Q: What does GGA-PBEsol give for Mg3Y3Pt2Al (P-62m, no. 189)?
A: The energy of formation is -0.7 eV/atom.

Q: What does PBEsol+DMFT give for a (010)-oriented CoPt5 surface (Cmmm, no. 65) (d_slab = 5.8 Å)?
A: The largest lasting moment of a d shell in the paramagnet is 1.867 μB and the largest instantaneous moment of a d shell is 2.041 μB.

Task: estimate the r²SCAN result for the (110) surface of HfIrSn (F-43m) (11.1 Å film).
Answer: density of states within about 0.2 eV of the Fermi level 0.786 states/eV per atom

Task: estimate the r²SCAN result for RhPt3 (Fmmm, no. 69).
Answer: bulk modulus 275 GPa

Q: What does r²SCAN give for ordered BaSb0.25As0.75 (P1, no. 1)?
A: The energy of mixing from BaSb and BaAs in the C2/m structure is 18.20 meV/atom.

Q: What does MEAM (force field) give for Co5Pt4 (I4/mmm, no. 139)?
A: The volume is 13 Å³/atom.

Q: What does r²SCAN+rVV10 give for a neutral Ru-on-Mg antisite in MgRuNiGa (Pmmm) (32-atom cell, from the pure elements)?
A: The defect formation energy is 0.8 eV.

Q: What does r²SCAN+SOC give for a (110)-oriented MgRh2Al surface (P4/mmm, no. 123) (d_slab = 4.2 Å)?
A: The density of states within about 0.2 eV of the Fermi level is 0.565 states/eV per atom.

Task: estimate the r²SCAN result for marcasite-type ruthenium diphosphide (Pnnm, no. 58).
Answer: energy of formation -0.7 eV/atom

Q: What does r²SCAN give for Fe2PtPdNi2 (P4/mmm, no. 123)?
A: The energy of formation is -0.1 eV/atom.

Q: What does LDA (VWN) give for PtIn2 (Fm-3m)?
A: The density of states within about 0.4 eV of the Fermi level is 0.396 states/eV per atom.

Task: estimate the r²SCAN+D3(BJ) result for a free-standing 2D crystal of Sb4S2SeTe3 (Cm, no. 8) (layer number N = 1).
Answer: calculated band gap 1.1 eV